GGA-PBE predicts that C15 W₂Hf (Fd-3m) ([111] axis strained uniaxially by -1%) has an electronic density of states near the Fermi level (within about 0.2 eV) of 0.433 states/eV per atom, an energy relative to the unstrained structure of 1.557 meV per atom and a uniaxial stress σ (positive in tension) of -2.715 GPa.
PET-OMAD-S (machine-learned potential) gives the hafnium zirconium nitride HfZrN₂ (P4/mmm) a transverse sound velocity vt of the polycrystalline aggregate of 3.691 km/s and a Debye temperature ΘD from the average sound velocity of 540.1 K.